Calculated properties

The recoil ejection of Al from the surface of bare α-Al2O3(0001) (kick along the outward normal to the Al atom, which has 6 Al-O bonds to the surface and lies 1.01 Å below the highest atom, 1.37 nm² cell at 0 K, one trajectory after a recoil of 25.2 eV) was studied in r2SCAN molecular dynamics, where its spin moment inside the atomic spheres of the aluminum at 4.08 fs equals 0.00 Bohr magnetons, its spin moment inside the atomic spheres of the aluminum at 8.41 fs equals 0.00 Bohr magnetons, its spin moment inside the atomic spheres of the aluminum at 12.19 fs equals 0.00 Bohr magnetons, its spin moment inside the atomic spheres of the aluminum at 17 fs equals 0.13 Bohr magnetons, its spin moment inside the atomic spheres of the aluminum at 21.4 fs equals 0.24 Bohr magnetons and its spin moment inside the atomic spheres of the aluminum at 27.4 fs equals 0.10 Bohr magnetons.

an O vacancy with two H inside, in amorphous InGaZnO (cation ratio In:Ga:Zn = 1:1:4) (mean over sites) was studied in hybrid DFT (HSE06) (remark: a learned potential made the glass; not checked against measurements), where its vacancy-filling energy per H relative to H2 gas, with charge 0 empty and 0 filled and the Fermi energy at the conduction-band minimum (negative if favorable) equals 0.05 eV and its vacancy-filling energy per H relative to H2 gas, with charge +2 empty and 0 filled and the Fermi energy at the conduction-band minimum (negative if favorable) equals -0.15 eV.

SiBr3Cl adsorbed on C54-TiSi2(111) with Si termination was studied in detailed balance with unit sticking on r2SCAN+rVV10//rev-vdW-DF2 (remark: the same calculation in rev-vdW-DF2 missed its lab check on binding energies), where its log₁₀ of the desorption rate coefficient in s⁻¹ at 200 °C equals 12.5, its log₁₀ of the desorption rate coefficient in s⁻¹ at 300 °C equals 13.2 and its log₁₀ of the desorption rate coefficient in s⁻¹ at 400 °C equals 13.7.

The etch step XeF2(g) → F (on 2 Al) + XeF (on 1 Ru) (XeF2 breaking its Xe-F bond) on bare (110) facet of RuAl (1.00 nm² cell) was studied in r2SCAN+rVV10 (remark: not checked against measurements; no saddle was found; r2SCAN+rVV10's magnetism here may be an artefact), where its ETS − EIS equals 0.00 eV.

a free pair of neutral cobalt and indium atoms (lowest electronic state found, relative to the separate atoms) was studied in scalar-relativistic ωB97M-V (remark: not checked against measurements), where its interatomic potential energy U(r) at r = 2.2 Å equals -0.642 eV.

Within r2SCAN-D4//ωB97X-D3(BJ), the gas-phase ion-pair formation e⁻ + BCl2(Me-amd) → BCl2⁺ + Me-amd⁻ + e⁻ (Me-amd: N,N'-dimethylacetamidinato) (remark: not checked against measurements) is found to have a 0 K thermochemical limit for the reaction of 10.84 eV.

An inhibitor layer of 1,2-ethanedithiol (bound by ethanedithiol → C2H5S2* + ½ H2) on clean (111) surface of copper (1.48 nm² cell) was studied in optB88-vdW//r2SCAN+rVV10 (remark: r2SCAN+rVV10 missed its lab check on layers' densities and losses), where its reaction energy per molecule for raising the grafting density from 0 to 0.7 nm⁻² equals -1.50 eV, its reaction energy per molecule for raising the grafting density from 0.7 to 1.3 nm⁻² equals -1.48 eV, its reaction energy per molecule for raising the grafting density from 1.3 to 2 nm⁻² equals -1.45 eV, its reaction energy per molecule for raising the grafting density from 2 to 2.7 nm⁻² equals -1.48 eV, its reaction energy per molecule for raising the grafting density from 2.7 to 3.4 nm⁻² equals -1.34 eV and its reaction energy per molecule for raising the grafting density from 3.4 to 4 nm⁻² equals -1.06 eV.

the gas-phase reaction MoO2Br2 + cyclo[NHSiH2NHSiH2] → MoO2(cyclo[NSiH2NHSiH2])Br + HBr (second reactant: a molecular model of a silazane ring of two Si; surface modeled: silicon nitride) was studied in transition-state theory with Eckart tunneling on ωB97M-V//ωB97X-D3(BJ) (remark: not checked against measurements; a structure keeps a stray imaginary mode), where its decadic logarithm of the reaction rate constant in cm³ per molecule per second at 100 °C in the high-pressure limit equals -22.2, its decadic logarithm of the reaction rate constant in cm³ per molecule per second at 200 °C in the high-pressure limit equals -20.7, its decadic logarithm of the reaction rate constant in cm³ per molecule per second at 300 °C in the high-pressure limit equals -19.7 and its decadic logarithm of the reaction rate constant in cm³ per molecule per second at 400 °C in the high-pressure limit equals -19.0.

a perovskite (SrHfO3)_8 cell with N occupying 1 and F occupying 1 of the O positions (lowest arrangement found, stress-free, space group P1, pseudocubic axes a ≤ b ≤ c, single domain at 0 K and fixed strain) was studied in DFT (PBEsol) (remark: the same calculation in r2SCAN+rVV10 missed its lab check), where its minimum principal static relative permittivity equals 26.6, its median eigenvalue of the static permittivity tensor εs equals 29.2 and its largest principal component of the total (electronic + ionic) static dielectric tensor equals 30.9.

Within RPBE//rev-vdW-DF2, Ru(PF3)5* → Ru(PF3)4* + PF3* on Ru(0001) (remark: the saddle is mainly another motion than the bond's breaking) is found to have a transition-state energy relative to the gas-phase reactant of 2.06 eV.

an adsorbed Ag monomer on Si(100)-(2×1) with one H at each end of every surface dimer was studied in transition-state theory on r2SCAN+rVV10 (remark: this method missed its lab check on barriers; it lies within the top layers, so is no ordinary adatom), where its single-path hopping rate in the second most favorable direction at 25 °C equals 2.4 s⁻¹, its single-path hopping rate in the second most favorable direction at 100 °C equals 550 s⁻¹, its single-path hopping rate in the second most favorable direction at 250 °C equals 280000 s⁻¹ and its single-path hopping rate in the second most favorable direction at 400 °C equals 8.8e+06 s⁻¹.

An O atom (bonded to 3 In; 3.12 Å from the defect) at an O vacancy holding two H (charge 0; as two H on metals; the missing O was bonded to 2 In, 1 Ga and 1 Zn; nearest metals Zn at 2.0 Å, Ga at 2.4 Å, In at 2.5 Å, In at 2.5 Å and Ga at 3.3 Å) in low-density a-InGaZnO4 (ρ = 4.75 g/cm³) was studied in DFT (r2SCAN) (remark: not checked against measurements; a learned potential made the glass; with the core hole its sign may differ), where its O 1s binding energy shift in the initial-state approximation, relative to the O mean in the pristine film equals 0.03 eV and its initial-state O 1s core-level shift (CLS) from the same atom's binding energy in the pristine structure equals 0.10 eV.

the breaking of the Al-Sb bond in a cluster model of AlSb, Al(OH)2(H2O)-SbH2, on reaction with HBr in the aqueous phase (3 further explicit waters, etchant at 1 mol/L, its parts already together, an alternative to the lowest path found, direct path with no adduct) was studied in PBE0-D3(BJ)/SMD//B3LYP-D4 (remark: this method missed its lab check; the metal has fewer neighbors than in many solids, so may react far more easily than its film; the metal may hold too few waters; ωB97M-V's barriers on metals are below measured ones), where its effective activation Gibbs energy at 25 °C (maximum rise above the lowest preceding minimum, reactants included) equals 50.0 kJ mol⁻¹.

Within r2SCAN-D4//ωB97X-D3(BJ), the unimolecular decomposition of CF3COF(g) to CF2CFO(g) and F(g) (parent molecule: trifluoroacetyl fluoride) (remark: not checked against measurements) is found to have a bond cleavage energy at 0 K of 4.72 eV.

Within a collision-limit estimate on ωB97M(2)//PBE0-D3(BJ) with Lindemann falloff, the gas-phase reaction Ni(CO)4 → Ni(CO)3 + CO (remark: not checked against measurements) is found to have a log10(k_max / s⁻¹) at 300 °C in 100 Pa N2, with k_max an upper bound on the rate constant of 2.6.

Within ωB97M-V//r2SCAN+rVV10, the reaction La* + 3 F* + Hdmae(g) → La vacancy + LaF2(dmae)(g) + HF(g) (dmae = 2-dimethylaminoethoxide) at a top La atom (originally bonded to 9 F) on (0001) LaF3 surface (1.33 nm² cell) (remark: r2SCAN+rVV10 missed its lab check on which materials etch) is found to have an overall reaction energy, normalised to the number of atoms removed of 6.51 eV.

Within r2SCAN+rVV10, HF on a clean germanium (100) surface, p(2×2) reconstruction with asymmetric (buckled) dimers (coverage 0.78 per nm², intact) (remark: this method missed its lab check) is found to have an E_ads (negative for stable adsorption) of -0.32 eV.

Within rev-vdW-DF2, subsurface interstitial N under the ferromagnetic Co(0001) surface (2.1 N atoms/nm², most stable site 2.15 to 4.3 Å deep) (remark: this method missed its lab check on pure metals) is found to have an E_abs(N) vs. NH3(g) − 3/2 H2(g) (exothermic if < 0) of 1.29 eV and an E − E(N on surface) of 0.99 eV.

Within DFT (r2SCAN), a Zn atom (with a share of the trapped electrons; neighbours O at 1.94, 2.07 and 2.08 Å; nearest metal In at 2.78 Å; 2.22 Å from the defect) at an O vacancy holding one H (charge -1; as H on metal; the missing O was bonded to 2 In and 2 Zn; nearest metals In at 2.1 Å, Zn at 2.2 Å, Zn at 2.3 Å, In at 2.4 Å and In at 2.8 Å) in amorphous In-Ga-Zn-O (In:Ga:Zn = 4:2:3) (remark: not checked against measurements; a learned potential made the glass; it may ionize in a larger cell; metals trap two of the electrons, and in HSE06 such forms are almost never as stable as charge +1; without the cell's charged background, about 0.2 eV higher per unit of positive charge; with the core hole its sign may differ) is found to have a Zn 1s binding energy shift in the initial-state approximation, relative to the Zn mean in the pristine film of 0.52 eV and an initial-state Zn 1s core-level shift (CLS) from the same atom's binding energy in the pristine structure of 0.22 eV.

tungsten at the [1-10] tilt Σ3 (112) symmetric coincidence-site-lattice grain boundary in BCC Mo (one solute atom per 0.73 nm²) was studied in DFT (r2SCAN) (remark: not checked against measurements), where its free-surface segregation energy, ΔE_seg^FS, relative to substitutional solute in bulk Mo, for the lowest-energy site on either fracture surface (negative = segregation favored) equals 0.01 eV.

the gas-phase dissociation PtHMe3⁻ → PtHMe2 + CH3⁻ was studied in ωB97M-V//ωB97X-D3(BJ) (remark: not checked against measurements), where its dissociation energy at 0 K equals 3.35 eV.

an O vacancy holding one H in amorphous In-Sn-Zn oxide (In:Sn:Zn = 3:1:2) (mean over sites) was studied in HISS (remark: a learned potential made the glass; not checked against measurements; in r2SCAN it would probably ionise first at some sites), where its lowest single-hop barrier from metal-bound H to hydroxyl, charge state +1 equals 1.38 eV and its easiest single-hop barrier for hydrogen migration among the metal cations, charge state +1 equals 1.61 eV.

Within vdW-DF2, hexafluoroacetylacetone (enol) adsorbed on bare TiN(100) (coverage 0.86 per nm², intact) (remark: the same calculation in r2SCAN+rVV10 missed its lab check; at best metastable, as a reacted form is lower in r2SCAN+rVV10) is found to have an E_ads (negative for stable adsorption) of -2.59 eV.

Au diffusion by exchange with a vacancy in titanium trialuminide (space group I4/mmm, tetragonal) (on Al's site, paired with a vacancy of Al, rich limits set by the pure elements or spontaneous vacancies, ignoring other compounds) was studied in RPBE on r2SCAN geometries (remark: the same calculation in r2SCAN missed its lab check; diffusion in real samples may be far faster), where its activation energy for diffusion including vacancy formation in the titanium-rich limit equals 2.68 eV and its activation energy for diffusion including vacancy formation in the aluminum-rich limit equals 3.20 eV.

Within ωB97M-V/C-PCM//B3LYP-D4, HO2⁻-driven oxidation in aqueous medium of the Ge–Si bond in a cluster mimicking SiGe beneath a native oxide film (Ge(OSiH3)3-SiH3) (3 further explicit waters, etchant at 1 mol/L, multistep oxidation) (remark: this method missed its lab check; another path, with a much lower barrier, may be taken instead; ωB97M-V's barriers for Ge and SiGe are far above those from measured etch rates) is found to have an effective activation Gibbs energy at 25 °C (maximum rise above the lowest preceding minimum, reactants included) of 54.1 kJ mol⁻¹ and a log10 of the Eyring rate constant per bond (s⁻¹) at 25 °C and 1 M etchant of 3.3.

hydrogen interstitial defect in a-In-Ga-O, In/Ga = 3/1 (180-atom sample no. 6) was studied in r2SCAN + transition-state theory (remark: a learned potential made the glass; the activation energy is too high, to judge by measurements), where its activation energy of the defect diffusion coefficient, charge +1, 100–400 °C equals 1.01 eV and its log10 of the pre-exponential factor of the diffusion coefficient in cm²/s, q = +1, from 100 to 400 °C equals -2.4.

a Cu_Ni substitutional defect at the Σ9 (221)[1-10] symmetric tilt GB in NiAl (CsCl type) (substituting for Ni 1.3 Å from the boundary plane, one solute atom per 0.74 nm²) was studied in DFT (r2SCAN) (remark: not checked against measurements), where its E_seg relative to a substitutional site in bulk NiAl (negative if bound) equals -0.32 eV.

Zn-site Bi in wurtzite zinc(II) oxide (space group P6_3mc, hexagonal) (charge +1, no free-carrier scattering, 1e20 defects/cm³, averaged over directions) was studied in r2SCAN + T-matrix and Boltzmann transport (remark: this method missed its lab check on dopants that give free carriers; the defect's scattering is probably a little low), where its phonon thermal conductivity at 300 K with mean free paths limited to 20 nm by boundary scattering equals 8.82 W/m-K, its phonon thermal conductivity at 300 K with mean free paths limited to 100 nm by boundary scattering equals 14.5 W/m-K and its phonon thermal conductivity at 300 K with mean free paths limited to 1000 nm by boundary scattering equals 19.1 W/m-K.

the 180° domain wall on (10-10) in wurtzite Ga0.917La0.083N (the zigzag inversion boundary IDB*, one random arrangement of 216 sites) was studied in r2SCAN+rVV10, where its ⟨d(Ga)⟩ in the domain interior equals 1.959 angstrom, its ⟨d(La)⟩ in the domain interior equals 2.318 angstrom, its avg. Ga bond length, DW region equals 1.953 angstrom and its avg. La bond length, DW region equals 2.386 angstrom.

the surface reaction N2H4(ads) → 2 NH2(ads) on Rh(111) with 1.3 preadsorbed acetylacetonate ligands per nm² (1.57 nm² cell, acac: acetylacetonate) was studied in harmonic transition-state theory on RPBE//rev-vdW-DF2 (remark: any barrier to entering the layer is left out), where its log10 γ (reaction probability per gas-phase collision with the surface, no blocking by the layer, 300 °C) equals -1.4.

The reaction In (adatom) + Si (top layer) → In (top layer) + Si (adatom) (an adatom's exchange into the top layer) on clean strained Si(001)-(2×1), ε∥ = −3.0% (2.22 nm² cell) was studied in RPBE//r2SCAN+rVV10 (remark: not checked against measurements), where its forward activation energy equals 1.41 eV, its reverse activation energy equals 0.32 eV and its overall barrier height, largest energy difference between any state and a later, higher one equals 1.56 eV.

Within harmonic transition-state theory on RPBE//rev-vdW-DF2, the elementary step CCHCH(C)O* + * → CCHCHC* + O* on Ir(211) is found to have a log₁₀ of the forward rate constant kf (s⁻¹) at 200 °C of 9.1, a log₁₀ of the forward rate constant kf (s⁻¹) at 300 °C of 9.9, a log₁₀ of the forward rate constant kf (s⁻¹) at 400 °C of 10.4 and a log10(k_rev/s⁻¹) at 300 °C, per site at unit coverages of -3.0.